Calculated properties

crystal  space group  case  method  remark  result
Rh<sub>2</sub>Cu<sub>2</sub>WTa  Imm2  -  WC  -  mean density of states in a window of roughly ±0.2 eV centred on E<sub>F</sub> 0.962 states/eV per atom
Mn<sub>2</sub>SiGe  P2<sub>1</sub>  -  DFT-PBEsol  -  mean density of states in a window of roughly ±0.2 eV centred on E<sub>F</sub> 0.684 states/eV per atom; electron spin polarization in an energy window around E<sub>F</sub> -42.66 %; largest atomic spin magnetic moment 1.092 μB
NbWMo6  P4/mmm  -  DFT-r2SCAN  -  mean density of states in a window of roughly ±0.2 eV centred on E<sub>F</sub> 0.481 states/eV per atom
ScIn4  P21/m  on the lattice of YIn4  HSEsol  -  mean density of states in a window of roughly ±0.2 eV centred on E<sub>F</sub> 0.423 states/eV per atom
Cu<sub>2</sub>IrBa  R-3m  -  v2-sregTM  -  mean density of states in a window of roughly ±0.2 eV centred on E<sub>F</sub> 0.539 states/eV per atom; mean Fermi velocity ⟨v<sub>F</sub>⟩ 4.177 10⁵ m/s
CuMg<sub>2</sub>  P-3m1  -  DFT-r2SCAN  -  mean density of states in a window of roughly ±0.2 eV centred on E<sub>F</sub> 0.328 states/eV per atom
RhRu<sub>2</sub>Fe  I-4m2  -  DFT-r2SCAN  not the ground state  mean density of states in a window of roughly ±0.2 eV centred on E<sub>F</sub> 1.018 states/eV per atom; mean Fermi velocity ⟨v<sub>F</sub>⟩ 3.739 10⁵ m/s; electron spin polarization in an energy window around E<sub>F</sub> 12.00 %; largest atomic spin magnetic moment 3.042 μB; μ<sub>orb</sub> of the most magnetic element 0.056 μB
Mo<sub>5</sub>Sb<sub>4</sub>  I4/m  -  DFT-PBEsol  -  mean density of states in a window of roughly ±0.2 eV centred on E<sub>F</sub> 0.636 states/eV per atom
Cu<sub>2</sub>Cd<sub>3</sub>Ca<sub>2</sub>  C2/m  -  vdW-DF3-opt2  -  mean density of states in a window of roughly ±0.2 eV centred on E<sub>F</sub> 0.457 states/eV per atom
Sn<sub>2</sub>Nb<sub>3</sub>  P4/mbm  -  r2SCAN-L  -  mean density of states in a window of roughly ±0.2 eV centred on E<sub>F</sub> 0.736 states/eV per atom
In<sub>8</sub>Pd  I4/mmm  -  DFT-PBEsol  doubtful  mean density of states in a window of roughly ±0.2 eV centred on E<sub>F</sub> 0.467 states/eV per atom
Au<sub>3</sub>Ag<sub>2</sub>MgSr  C2  -  HSE12s  -  mean density of states in a window of roughly ±0.2 eV centred on E<sub>F</sub> 0.321 states/eV per atom
Al<sub>2</sub>NiRu<sub>4</sub>Ti  R-3m  -  r2SCAN+rVV10  -  mean density of states in a window of roughly ±0.2 eV centred on E<sub>F</sub> 0.592 states/eV per atom
Zn<sub>2</sub>Sn<sub>3</sub>SeTe<sub>4</sub>  R3m  -  DFT-PBEsol  -  mean density of states in a window of roughly ±0.2 eV centred on E<sub>F</sub> 0.158 states/eV per atom
ZnPd<sub>3</sub>V<sub>2</sub>  P4/mmm  -  DFT-PBEsol  -  mean density of states in a window of roughly ±0.2 eV centred on E<sub>F</sub> 0.723 states/eV per atom
Ga<sub>2</sub>Hf<sub>3</sub>  P4/mbm  -  LAK  -  mean density of states in a window of roughly ±0.2 eV centred on E<sub>F</sub> 0.940 states/eV per atom
PtGe<sub>2</sub>SeTe<sub>2</sub>  Imm2  -  DFT-PBEsol  -  mean density of states in a window of roughly ±0.2 eV centred on E<sub>F</sub> 0.372 states/eV per atom
CuThPO  P4/nmm  +2% equibiaxial strain in (110), other strain components zero  DFT-PBEsol  -  mean density of states in a window of roughly ±0.2 eV centred on E<sub>F</sub> 0.055 states/eV per atom; elastic strain energy 12.00 meV/atom; half-trace of the in-plane stress tensor (compression negative) 6.191 GPa
BiTh  R-3m  -  DFT-PBEsol  -  mean density of states in a window of roughly ±0.2 eV centred on E<sub>F</sub> 1.062 states/eV per atom; mean Fermi velocity ⟨v<sub>F</sub>⟩ 5.464 10⁵ m/s
CaSb2RuO6  R3  -1.5% uniaxial strain along [0001]  DFT-r2SCAN  -  mean density of states in a window of roughly ±0.2 eV centred on E<sub>F</sub> 0.219 states/eV per atom; electron spin polarization in an energy window around E<sub>F</sub> -99.95 %; largest atomic spin magnetic moment 1.417 μB
Cr<sub>2</sub>YSi<sub>2</sub>  I4/mmm  -  TM  -  mean density of states in a window of roughly ±0.2 eV centred on E<sub>F</sub> 0.447 states/eV per atom; largest atomic spin magnetic moment 2.248 μB
AuPt<sub>3</sub>Si<sub>6</sub>  R-3m  -  BEEF-vdW  -  mean density of states in a window of roughly ±0.2 eV centred on E<sub>F</sub> 0.188 states/eV per atom
Al<sub>2</sub>Cd<sub>2</sub>Y  I4/mmm  -  r2SCAN+SOC  -  mean density of states in a window of roughly ±0.2 eV centred on E<sub>F</sub> 0.220 states/eV per atom
1T-palladium diselenide  -  strained +3.6% in shear between [0001] and [1-100]  DFT-HSE06  -  mean density of states in a window of roughly ±0.2 eV centred on E<sub>F</sub> 0.294 states/eV per atom; mean Fermi velocity ⟨v<sub>F</sub>⟩ 4.964 10⁵ m/s; elastic strain energy 1.458 meV/atom; σ<sub>shear</sub> 0.701 GPa